Calculated properties

HfNi (Pnma, orthorhombic) / r2SCAN meta-GGA / theoretical density: 12.28 g/cm3 / formation energy with respect to competing phases: 15 meV atom⁻¹ / cohesive energy per atom: 5.99 eV atom⁻¹ / N(E_F): 0.60 per eV per atom
Nb₁₁N₁₄ (P3₁, trigonal) / r2SCAN meta-GGA / theoretical density: 7.13 g/cm3 / formation energy with respect to competing phases: 55 meV atom⁻¹ / cohesive energy per atom: 6.70 eV atom⁻¹ / N(E_F): 0.23 per eV per atom